DFT results

compound; system; theory; remark; O K-edge XAS center-of-mass shift vs. the same atom with no defect (avg. of 33 sites) [eV]; O K-edge absorption centroid shift relative to the same atom without the defect, minimum over 33 sites [eV]; shift of the intensity-weighted mean energy of the oxygen K-edge absorption from the same atom's defect-free value, maximum over 33 sites [eV]; O K-edge NEXAFS centroid shift scatter (1σ, N = 33 sites) [eV]; shift of the intensity-weighted mean energy of the oxygen K-edge absorption from the same atom's defect-free value, averaged across the 4 sites where the absorber is bound to 1 Ga and 1 Zn [eV]; per-atom defect-induced shift of the O K-edge centroid, averaged over the 4 O sites coordinated by 2 In [eV]
reduced-density amorphous InGaZnO₄ (ρ = 4.75 g cm⁻³); hydroxyl's O at interstitial H (charge +1); r2SCAN with half a core hole; "such values missed their lab check; a learned potential made the glass; some sites aren't minima in HSE06; some sites include a lasting rearrangement of the glass"; 1.39; 1.00; 2.06; 0.23; 1.30; 1.53